Calculated properties

We ran r2SCAN on Mg6In5Al (Immm) and found that its (ρλ)_max (worst transport axis) is 10.3 ×10⁻¹⁶ Ω m².
We ran r2SCAN on FeTi2B2 (Cmmm) and found that its slope of ln(magnetic moment) vs. ln(volume) is 5.68 and its bulk modulus B is 184 GPa.
When Ra2PtCmO6 (Fm-3m) is calculated with r2SCAN, the unscreened free-electron (Drude) plasma energy is 1.39 eV, the lowest bulk plasmon energy is 19.66 eV, the α_s (opaque sample) is 81 %, the T_vis of a 10 nm film is 91 % and the average imaginary part of the interband relative permittivity (800–2500 nm) is 4.6.
We ran r2SCAN on Al6Y5La (Immm) and found that its electric field gradient V_zz at La is 1.72 ×10²¹ V/m², its electric field gradient asymmetry η at the lanthanum nucleus is 0.68, its abs(C_Q) for La is 8.57 MHz and its highest La NQR frequency is 1.75 MHz.